Calculated properties

Within DFT (LDA), Se<sub>2</sub>S in C2, monoclinic is found to have a calculated minimum direct band gap of 1.326 eV.

Within DFT-PBEsol, Rb<sub>2</sub>CaMgSb<sub>2</sub> in P-4m2, tetragonal (uniaxial [001] strain of +1%) is found to have a calculated minimum direct band gap of 1.243 eV.

Within DFT-PBEsol, Ce<sub>2</sub>HfO<sub>6</sub> in P-3m1, trigonal is found to have a calculated minimum direct band gap of 1.751 eV.

Within DFT-r2SCAN, Pb<sub>3</sub>ZnSnS<sub>5</sub> in R3m, rhombohedral (keeping the Pb<sub>3</sub>CdSnS<sub>5</sub> lattice) is found to have a calculated minimum direct band gap of 0.837 eV.

Within GW (G0W0@r2SCAN), Li<sub>2</sub>Ba<sub>7</sub>Pb<sub>2</sub>P<sub>12</sub>O<sub>40</sub> in P-1, triclinic is found to have a calculated minimum direct band gap of 6.953 eV.

ordered In<sub>0.25</sub>Al<sub>0.75</sub>Sb<sub>0.625</sub>As<sub>0.375</sub> in P3m1, trigonal ((0001) biaxial strain, ε = -1%) was studied in DFT-r2SCAN (remark: doubtful: the gap is so narrow that the bands may be crossed or inverted), where its calculated minimum direct band gap equals 0.110 eV.

ordered Hg<sub>0.4</sub>Zn<sub>0.6</sub>S<sub>0.2</sub>Se<sub>0.8</sub> in R3m, rhombohedral was studied in PBEsol+D3(BJ), where its calculated minimum direct band gap equals 0.196 eV.

PdS<sub>2</sub>Br<sub>6</sub> in P-1, triclinic was studied in HSEsol, where its calculated minimum direct band gap equals 2.273 eV.

Within DFT-HSE06, Ba<sub>2</sub>AgSbO<sub>6</sub> in I4/m, tetragonal (uniaxial [001] strain of +2.4%, laterally clamped) is found to have a calculated minimum direct band gap of 2.237 eV, an elastic strain energy of 3.134 meV/atom and a uniaxial stress (tension positive) of 2.818 GPa.

C<sub>18</sub>H<sub>12</sub>P<sub>4</sub> in P-1, triclinic (under 3 GPa) was studied in HLE17, where its calculated minimum direct band gap equals 0.584 eV.

ThZrTiO6 in Cm (+1.6% uniaxial strain along [100]) was studied in DFT-HSE06, where its calculated minimum direct band gap equals 5.131 eV, its m<sub>h</sub>* (harmonic average over directions) equals 1.436 m_e, its elastic strain energy equals 1.866 meV/atom and its uniaxial stress (tension positive) equals 2.746 GPa.

ordered Ge<sub>0.5</sub>Sn<sub>0.5</sub>O<sub>2</sub> in C2, monoclinic (under 2.5 GPa) was studied in DFT-PBEsol, where its calculated minimum direct band gap equals 1.433 eV.

Within HSE06+D3(BJ), C5H8N4O4 in Cc (at 4 GPa) is found to have a calculated minimum direct band gap of 4.680 eV and a m<sub>h</sub>* (harmonic average over directions) of 2.441 m_e.

Within rVV10, SiS in Cmc2<sub>1</sub>, orthorhombic (remark: doubtful: the gap is so narrow that the bands may be crossed or inverted) is found to have a calculated minimum direct band gap of 0.242 eV.

La2HfN2S2 in I4/mmm was studied in DFT-r2SCAN, where its calculated minimum direct band gap equals 1.225 eV.

Within DFT-HSE06, LiCdPS<sub>4</sub> in I-4, tetragonal is found to have a calculated minimum direct band gap of 4.437 eV and a m<sub>h</sub>* (harmonic average over directions) of 1.030 m_e.

Within LAK, ZnSiO<sub>3</sub> ilmenite (+2% biaxial strain in (10-10), no Poisson relaxation) is found to have a calculated minimum direct band gap of 4.597 eV.

Within HSE06+D3, Zr<sub>2</sub>TiS<sub>4</sub>Se<sub>2</sub> in P3m1, trigonal is found to have a calculated minimum direct band gap of 0.780 eV.

Hf<sub>3</sub>Si<sub>4</sub>C<sub>7</sub> in R3m, rhombohedral was studied in DFT-PBEsol, where its calculated minimum direct band gap equals 0.960 eV.

Within DFT-HSE06, Mg2HfO4 in C2/m is found to have a calculated minimum direct band gap of 5.549 eV, a m<sub>h</sub>* (harmonic average over directions) of 0.897 m_e and a 50th-percentile optical transition energy of 11.56 eV.

Within DFT-HSE06, AgF<sub>2</sub>H in R-3m, rhombohedral ((0001) biaxial strain, ε = +2%) is found to have a calculated minimum direct band gap of 3.488 eV.

Within GW (G0W0@r2SCAN), BaAg<sub>2</sub>GeSSe<sub>3</sub> in P1, triclinic is found to have a calculated minimum direct band gap of 1.566 eV.

Al<sub>2</sub>SeSCl<sub>2</sub> in Pm, monoclinic (uniaxial [010] strain of -2.4%) was studied in LDA (VWN), where its calculated minimum direct band gap equals 3.388 eV.

Within DFT-PBEsol, CO<sub>2</sub> in R-3c, rhombohedral is found to have a calculated minimum direct band gap of 6.902 eV.